Simulation summary

| crystal | symmetry | system | method | result | observed |
|---|---|---|---|---|---|
| Ta₆HfC₇ | #71 | - | r²SCAN+rVV10 | near-Fermi-level density of states (DOS, window half-width ≈ 0.4 eV) 0.284 states/eV per atom | - |
| GeTiO3 | R-3 | - | LDA | cell volume per atom 13 Å^3/atom | - |
| InGa₂N₃ | #186 | - | HSE06@PBE | computed minimum direct band gap 1.654 eV | - |
| copper(II) telluride | #194 | - | r²SCAN | computed energy gap 0.0 eV | - |
| niobium disulphide | - | 2D slab | SevenNet-0 (machine-learned potential) | mean in-plane stiffness (2D Young's modulus) 72.75 N/m | - |
| half-Heusler HfPtGe | F-43m | - | LDA | lowest optical phonon frequency at Γ (imaginary shown as negative) 178.6 cm⁻¹ | - |
| Ru₂Co₃Ni₃ | #99 | - | GGA-PBE | magnetic moment 0.7 μ_B/atom | - |
| ordered Ga₀.₂₅Al₀.₇₅As | #115 | - | GFN1-xTB (tight binding) | cell volume per atom 22 Å^3/atom | - |
| Pt2PdNiSi4 | Pm | - | GGA-PBE | formation enthalpy -0.6 eV atom⁻¹ | - |
| SrDyMn2O5 | P4/nmm | - | PBE+U | formation enthalpy -2.8 eV atom⁻¹ | - |
| lithium orthovanadate | #31 | -1.6% uniaxial strain parallel to [010] | SevenNet-0 (machine-learned potential) | E(ε) − E(0) 0.638 meV per atom; σ_uniaxial (tensile > 0) -1.131 GPa | - |
| PrAlSn | #109 | +1.5% isotropic strain within the (001) plane | GGA-PBE | computed energy gap 0.0 eV | - |
| V₄Al₂CO | #164 | - | GGA-PBEsol | cell volume per atom 11 Å^3/atom | - |
| rutile TiO2 | P42/mnm | +1.2% biaxial strain in the (001) plane | GW (G₀W₀@PBEsol) | computed minimum direct band gap 3.317 eV | unstrained TiO2 (rutile, P42/mnm): smallest direct gap = 3.2 eV |
| ZnCl2 | - | sheet | GGA-PBEsol | electron affinity χ 3.1 eV | - |
| ordered InP₀.₂₅As₀.₇₅ | #160 | +4.5% isotropic strain within the (0001) plane | PET-OMat-S (machine-learned potential) | cell volume per atom 31 Å^3/atom | - |
| HfNbSeSTe₂ | - | 2D slab, +1.2% in-plane uniaxial strain perpendicular to the shortest lattice vector | GGA-PBEsol | work function φ 4.8 eV | - |
| Pb₃VO₅ | #140 | - | GGA-PBEsol | formation enthalpy -1.5 eV atom⁻¹ | - |
| ordered Ta₀.₇₅Nb₀.₂₅NO | #8 | -3% isotropic strain within the (100) plane | r²SCAN | maximum first-shell bond length around niobium 2.273 Å; εzz (z normal to the (100) plane) 3.428 % | - |
| germanium monoselenide | - | 2D slab, both in-plane lattice constants changed by +1% | PW91 | IP 4.9 eV | - |
| InBSb2 | P-4m2 | +1.5% uniaxial strain along [001] | r²SCAN | cell volume per atom 26 Å^3/atom | - |
| Cs2RbBiF6 | Fm-3m | on the lattice of Cs2RbYF6 | RPBE | computed energy gap 4.9 eV | - |
| TaMo₃S₈ | - | 2D slab, constrained to the TaMo₃Se₈ lattice | r²SCAN+rVV10 | work function φ 6.1 eV | - |
| ScCuOTe | #25 | - | SevenNet-l3i5 (machine-learned potential) | B0 50 GPa | - |